Formula  Space group  Case  Method  Remark  Result
monoclinic I3BrCl4  No. 6  -  r²SCAN+D3(BJ)  doubtful  electron effective mass 1.81 m_0
monoclinic RbAsCl2F2  No. 5  -  HLE16  -  average high-frequency dielectric constant 2.124; long-wavelength index of refraction (isotropic average) 1.458
tetragonal MgAlIn2  No. 119  +3% biaxial strain in the (001) plane, other dimensions held  LAK  -  density of states N(E) averaged over approximately EF ± 0.2 eV 0.391 states/eV per atom; average electron speed at the Fermi level 12.70 10⁵ m/s; average in-plane normal stress (+ tensile, − compressive) 2.739 GPa
monoclinic Mg2V2O7  No. 12  -  DFT (r2SCAN)  -  hole eff. mass (directional harmonic avg.) 2.087 m_0
rhombohedral Ba3MgO4  No. 167  -  EV93  -  electron effective mass 0.60 m_0
tetragonal RbMgSb  No. 129  -  PET-OMat-S+D3(BJ) (machine-learned potential)  -  bulk elastic modulus 24 GPa
tetragonal CsNa2BN2  No. 139  -  DFT (LDA)  without LO-TO splitting  highest-frequency Γ mode without LO–TO splitting 1690 1/cm
tetragonal Cd4SnS5  No. 139  on the lattice of Pb4SnS5  DFT (r2SCAN)  -  mean nearest-neighbor separation 2.768 Å; mean Cd-site bond distance (CN = 6) 2.947 Å